Calculated properties

otherwise hydrogen-terminated Si(110) surface, reaction Si(SiH3)4(g) → Si(SiH3)3* + SiH3* (dissociative adsorption) at two bonded surface atoms (bare Si and bare Si), 1.25 nm² supercell
functional: r2SCAN+rVV10
outward dipole moment of the cell at the transition state relative to the unreacted surface: -0.10 e Å
change in the outward cell dipole on forming the adsorbed products, relative to the surface before the step: -0.05 e Å

Ge(110), with one H on each top Ge atom, etch step (*Ge)(*GeH)2GeF + HF(g) → (*GeH)2GeF2 + *GeH (HF breaking the Ge-Ge back bond), 1.36 nm² cell
functional: r2SCAN+rVV10
outward dipole moment of the cell at the TS relative to the unreacted surface: -0.11 e Å
Hirshfeld atomic charge q(F) of the reacting atom at the TS: -0.10 e
Hirshfeld atomic charge q(H) of the reacting atom at the TS: 0.08 e
Δμz per cell (surface with adsorbed products − initial surface, z pointing out of the surface): -0.28 e Å

bare MgO(100), etch step PF3(g) → F (on 2 Mg) + PF2 (on 2 Mg and 1 O), with the surface's Mg-O parted (PF3 breaking its P-F bond), 1.41 nm² cell
functional: r2SCAN+rVV10
remark: the saddle covers only a later part of the step; the saddle may be that of another motion
outward dipole moment of the cell at the TS relative to the unreacted surface: -0.48 e Å

non-crystalline InGaZnO4 with an adsorbate-free surface, reaction N2H4 → NHNH2* + H* (dissociative adsorption), 1.16 nm² supercell
functional: r2SCAN+rVV10
remark: one patch of a glass that a learned potential made
change in the outward cell dipole on forming the adsorbed products, relative to the surface before the step: 0.80 e Å